First-principles data

Within r²SCAN, tetragonal GaCuAg2S4 [No. 82] is found to have a resistivity times mean free path along worst axis of 22.7 ×10⁻¹⁶ Ω m² and a spin polarisation of current of 1 %.
Sr2IrGa3 [P63/mmc] was studied in r²SCAN, where its states at the Fermi level per eV per atom of its element (Sr 4d) equals 0.33, its states at the Fermi level per eV per atom of its element (Ir 5d) equals 0.44, its states at the Fermi level per eV per atom of its element (Ga 4s) equals 0.031 and its states at the Fermi level per eV per atom of its element (Ga 4p) equals 0.41.
Within r²SCAN, tetragonal ZnIr2CaSi [No. 129] is found to have a reflectance (450 nm) of 50 %, a reflectance (550 nm) of 58 %, a reflectance (633 nm) of 57 % and a reflectance (650 nm) of 57 %.
tetragonal NiScBN [No. 129] was studied in r²SCAN, where its field gradient Vzz (Sc) equals -3.28 ×10²¹ V/m², its field gradient's asymmetry (Sc) equals 0.00, its quadrupole coupling size (Sc) equals 17.4 MHz, its highest NQR line (Sc) equals 3.74 MHz, its field gradient Vzz (Ni) equals 2.03 ×10²¹ V/m² and its field gradient's asymmetry (Ni) equals 0.00.
orthorhombic Ti3Sm2BaO10 [No. 63] was studied in r²SCAN (remark: 4f levels left out), where its energy above hull equals 18 meV/atom and its density equals 5.95 g/cm³.
Within r2SCAN+U, monoclinic Cu3K2P4O12F4 [No. 14] is found to have a mean Bader basin volume (K) of 19.0 Å³, a mean Bader basin volume (Cu) of 10.3 Å³, a mean Bader basin volume (P) of 2.8 Å³, a mean Bader basin volume (O) of 15.0 Å³ and a mean Bader basin volume (F) of 15.0 Å³.
Neptunium-237 Mössbauer spectra of cubic Np3CaK4O12 [No. 229] was studied in r²SCAN, where its isomer shift against NpAl2 (Np) equals -61 mm/s.
Within r²SCAN, orthorhombic Ir6RhTi5 [No. 71] is found to have a reflectance (450 nm) of 58 %, a reflectance (550 nm) of 56 %, a reflectance (633 nm) of 57 % and a reflectance (650 nm) of 57 %.
Within r²SCAN, TaCrNi [Amm2] is found to have a nearest neighbours (Cr–Cr) of 2.34 Å, a nearest neighbours (Ni–Ni) of 2.36 Å, a nearest neighbours (Cr–Ni) of 2.39 Å and a nearest neighbours (Ta–Ni) of 2.81 Å.
Within r²SCAN, cubic Mg3Y [No. 221] is found to have a reflectance (450 nm) of 43 %, a reflectance (550 nm) of 49 %, a reflectance (633 nm) of 57 % and a reflectance (650 nm) of 59 %.
Sr5Al5Sn [P-6m2] was studied in r²SCAN, where its states at the Fermi level per eV per atom of its element (Sr 4d) equals 0.30, its states at the Fermi level per eV per atom of its element (Al 3p) equals 0.32, its states at the Fermi level per eV per atom of its element (Sn 5s) equals 0.009 and its states at the Fermi level per eV per atom of its element (Sn 5p) equals 0.36.
CaLa3Y2Se6 [C2/m] was studied in r2SCAN+rVV10, where its colour CIELAB (L*) equals 59, its colour CIELAB (a*) equals 0.00, its colour CIELAB (b*) equals 34 and its colour CIELAB (C*) equals 34.